DFT results

The Ca_Y-F_O associate in bixbyite Y2O3 (charge +1, spin 1/2, on the Y site with 6 O at a mean 2.28 Å, about C1 symmetry, nucleus: Ca with 5 O at 2.28 to 2.48 Å and 1 F at 2.43 Å, part of the defect, 2.48 Å from the atom with the most spin) was studied in hybrid DFT (HSE06), where its quadrupole coupling eQVzz/h of ⁴³Ca equals -4.75 MHz, its field-gradient asymmetry η equals 0.35, its net spin on the atom (in its Voronoi cell) equals -0.001 electrons, its net s spin on the atom (in its PAW sphere) equals -0.001 electrons and its net d spin on the atom (in its PAW sphere) equals -0.001 electrons.
The Ca_Al-Y_Al associate in AlN (charge +1, spin 1, about Cs symmetry, nucleus: Ca with 5 N at 2.19 to 2.69 Å, part of the defect, 2.21 Å from the atom with the most spin) was studied in DD-PBE0 on HSE06 geometries (remark: the sign means little, as η is near 1), where its quadrupole coupling eQVzz/h of ⁴³Ca equals -3.95 MHz.
The Ca_Al-Zr_Al associate in corundum (Al2O3) (charge +2, spin 1, about C1 symmetry, nucleus: Ca with 6 O at 2.06 to 2.37 Å, part of the defect, 4.08 Å from the atom with the most spin) was studied in r2SCAN on HSE06 geometries, where its quadrupole coupling eQVzz/h of ⁴³Ca equals 4.48 MHz and its net spin on the atom (in its Voronoi cell) equals 0.030 electrons.
Within DD-PBE0 on HSE06 geometries, the Ca_Ga-P_N associate in GaN (charge 0, spin 1/2, about C3v symmetry, nucleus: Ca with 4 N at 2.18 to 2.58 Å and 1 P at 2.61 Å, part of the defect, 2.61 Å from the atom with the most spin) is found to have a quadrupole coupling eQVzz/h of ⁴³Ca of -7.31 MHz and a net spin on the atom (in its Voronoi cell) of 0.084 electrons.